DFT results

* loss of one H atom from adsorbed Ru(CH2CHCHCH2) to the Ru(10-15) surface, leaving Ru(CH2CHCHCH)* and H*: r2SCAN+rVV10//rev-vdW-DF2 (remark: this method puts whole depositions too far uphill) energy change of the surface reaction, each species adsorbed on its own -0.36 eV